Calculated properties

Formula	Space group	Case	Method	Remark	Result
InPO3	R3m	-	LDA	-	C44 -0.36 GPa
Sn2TeS	P4/mmm	on the lattice of Pb2TeS	PBEsol	-	C44 15.63 GPa; VRH Poisson's ratio 0.215; longitudinal acoustic velocity (polycrystalline average) 3.626 km/s; polycrystalline shear wave velocity 2.184 km/s; Debye temperature (elastic) 230.5 K
TaW intermetallic	Pm-3m	-	PBEsol	-	C44 80.86 GPa; VRH Poisson's ratio 0.350; longitudinal acoustic velocity (polycrystalline average) 4.549 km/s; polycrystalline shear wave velocity 2.186 km/s; Debye temperature (elastic) 287.1 K
lithium lead magnesium oxide Li2Pb2Mg2O5	P-3m1	-	MACE-MPA-0 (machine-learned potential)	-	C44 48.54 GPa
scacchite (MnCl2)	R-3m	-	rev-vdW-DF2	not the ground state	C44 5.83 GPa; largest single-site spin moment (m_max) 4.435 Bohr magnetons; VRH Poisson's ratio 0.288
TiZrS2Se2	P3m1	-	LDA	doubtful	C44 14.71 GPa; VRH Poisson's ratio 0.261
Al3PAs2	I-4m2	on the lattice of Ga3PAs2	GFN1-xTB (tight binding)	-	C44 31.72 GPa; VRH Poisson's ratio 0.234; longitudinal acoustic velocity (polycrystalline average) 4.971 km/s; polycrystalline shear wave velocity 2.929 km/s; Debye temperature (elastic) 337.5 K
YIn2GaO6	R3	-	PET-MAD-S 1.6 (machine-learned potential)	-	C44 66.27 GPa
yttrium gallium nitride YGaN2	P4/mmm	at 3 GPa	PET-OMAD-S (machine-learned potential)	-	C44 108.2 GPa
aluminum vanadium nitride Al3V3N8	P-6	-	PET-OMat-S (machine-learned potential)	-	C44 38.64 GPa; VRH Poisson's ratio 0.373; longitudinal acoustic velocity (polycrystalline average) 8.280 km/s; polycrystalline shear wave velocity 3.724 km/s; Debye temperature (elastic) 537.3 K
SrV2As2	P-3m1	-	MACE-MPA-0 (machine-learned potential)	-	C44 10.00 GPa; VRH Poisson's ratio 0.390; longitudinal acoustic velocity (polycrystalline average) 3.951 km/s; polycrystalline shear wave velocity 1.680 km/s; Debye temperature (elastic) 203.0 K
Ga2PAs	P3m1	on the lattice of In2PAs	PET-OMat-S+D3(BJ) (machine-learned potential)	-	C44 29.72 GPa; VRH Poisson's ratio -0.046; longitudinal acoustic velocity (polycrystalline average) 4.062 km/s; polycrystalline shear wave velocity 2.935 km/s; Debye temperature (elastic) 314.6 K
Li2MnSnS4	I-42m	-	MACE-MPA-0 (machine-learned potential)	-	C44 21.96 GPa; VRH Poisson's ratio 0.315; longitudinal acoustic velocity (polycrystalline average) 4.634 km/s; polycrystalline shear wave velocity 2.410 km/s; Debye temperature (elastic) 286.2 K
YInN2	P4/mmm	-	PBEsol	-	C44 105.7 GPa
ZnGeN2	R3m	on the lattice of ZnSiN2	PBEsol	-	C44 65.04 GPa
BiSbSe2Te	R3m	-	PBE+D3(BJ)	-	C44 31.75 GPa
AlInAsSb	P3m1	on the lattice of InAlPSb	PET-MAD-S 1.6 (machine-learned potential)	-	C44 20.29 GPa; VRH Poisson's ratio 0.327; longitudinal acoustic velocity (polycrystalline average) 4.429 km/s; polycrystalline shear wave velocity 2.247 km/s; Debye temperature (elastic) 248.5 K
Pt4AgAuIn2	P4/mmm	-	PET-OMat-S (machine-learned potential)	-	C44 60.14 GPa
Ti2AgCu intermetallic	P4mm	-	EAM (force field)	doubtful: it relaxed to a cell whose proportions differ from the given one's by over 8%	C44 68.54 GPa; VRH Poisson's ratio 0.366; longitudinal acoustic velocity (polycrystalline average) 4.469 km/s; polycrystalline shear wave velocity 2.052 km/s; Debye temperature (elastic) 270.9 K
Cd7S5Se2	I-4m2	-	Stillinger-Weber (force field)	-	C44 43.07 GPa; VRH Poisson's ratio 0.233; longitudinal acoustic velocity (polycrystalline average) 4.632 km/s; polycrystalline shear wave velocity 2.733 km/s; Debye temperature (elastic) 305.8 K
calcium titanium tin oxide Ca2TiSnO6	P4/mmm	-	MACE-MPA-0 (machine-learned potential)	-	C44 82.16 GPa
Al6C3P2	R-3m	-	MACE-MPA-0 (machine-learned potential)	-	C44 36.66 GPa
zinc-blende SnC	-	-	PBEsol	-	C44 118.3 GPa; VRH Poisson's ratio 0.232; empirical-model Hv 13.26 GPa; longitudinal acoustic velocity (polycrystalline average) 6.077 km/s; polycrystalline shear wave velocity 3.592 km/s; Debye temperature (elastic) 470.6 K
LiAsSe2	R-3m	-	PET-OMat-S (machine-learned potential)	-	C44 22.17 GPa; VRH Poisson's ratio 0.239; longitudinal acoustic velocity (polycrystalline average) 4.080 km/s; polycrystalline shear wave velocity 2.389 km/s; Debye temperature (elastic) 286.6 K
tungsten molybdenum nitride WMo5N6	P-3m1	-	PET-OMAD-S (machine-learned potential)	-	C44 289.0 GPa
zinc aluminum tin oxide ZnAl2SnO6	P-3m1	-	SevenNet-l3i5+D3(BJ) (machine-learned potential)	-	C44 47.84 GPa; VRH Poisson's ratio 0.276
ScLuO3	P3m1	-	SevenNet-l3i5+D3(BJ) (machine-learned potential)	doubtful: the cell is unstable against strain in DFT	C44 90.93 GPa; VRH Poisson's ratio 0.383; longitudinal acoustic velocity (polycrystalline average) 5.401 km/s; polycrystalline shear wave velocity 2.352 km/s; Debye temperature (elastic) 348.1 K
CuSnPF	P4/mmm	-	CHGNet 0.3.0 (machine-learned potential)	-	C44 0.66 GPa; VRH Poisson's ratio 0.404; longitudinal acoustic velocity (polycrystalline average) 4.116 km/s; polycrystalline shear wave velocity 1.649 km/s; Debye temperature (elastic) 211.6 K
Co3Au5 intermetallic	P4mm	-	PET-OMat-S (machine-learned potential)	-	C44 31.15 GPa
aluminum phosphide AlP	Pa-3	-	PBEsol	-	C44 51.43 GPa
Gd2MnFeSi2	P-4m2	-	SevenNet-l3i5 (machine-learned potential)	-	C44 43.39 GPa
calcium magnesium oxide Ca3MgO4	P4/mmm	-	rigid-ion Morse (force field)	-	C44 52.07 GPa; VRH Poisson's ratio 0.265; longitudinal acoustic velocity (polycrystalline average) 8.051 km/s; polycrystalline shear wave velocity 4.553 km/s; Debye temperature (elastic) 644.6 K